First-principles data

compound & space group & case & experiment & method & remark & result \\
\hline
Ga2Te5 (digallium pentatelluride) & No. 36 & ε_[100] = +1.6%, uniaxial & - & PET-MAD-S 1.6+D3(BJ) (machine-learned potential) & - & strain energy Es 1.384 meV/atom; uniaxial normal stress (compression negative) 0.848 GPa \\
Y6In2N & No. 225 & - & - & MACE-MPA-0 (machine-learned potential) & - & VRH shear modulus G 34.92 GPa; Young's modulus E in the Hill approximation 87.87 GPa; elastic stiffness constant C11 94.04 GPa; elastic stiffness constant C12 43.85 GPa; elastic stiffness constant C44 43.56 GPa; νH 0.258 \\
rhombohedral lanthanum orthoferrite & - & - & LaFeO3 (orthorhombic perovskite, Pnma): saturation moment per atom = 0.0088 μB (single crystal, in a saturating field, weak ferromagnetic moment of canted antiferromagnet, bulk) & optB88-vdW & - & net magnetization 0.65 μB per atom \\
Ni3Au2AgBi2 & No. 38 & - & - & HSE & - & N(E) within ~0.2 eV of EF 0.347 states/eV per atom \\
Ni2W2Si3Ge & No. 99 & - & - & GGA-PBEsol & without LO-TO splitting & highest phonon wavenumber at q = 0 (without LO–TO splitting) 332 cm^-1 \\
MnRh2Al & P4/mmm & - & - & PET-OMat-S (machine-learned potential) & - & E_f -0.68 eV/atom \\
Sn3Cd4S3Se4 & No. 160 & in the unit cell of Sn3Ge4S3Se4 & - & vdW-DF-cx & - & N(E) within ~0.4 eV of EF 0.090 states/eV per atom \\
Fe2PtPd3Ni2 & No. 47 & - & - & r²SCAN & - & cell parameter a 3.719 Å; cell parameter along the b axis 3.761 Å; c lattice constant 7.644 Å; density 11.54 g/cc; mean nearest-neighbor separation 2.645 Å \\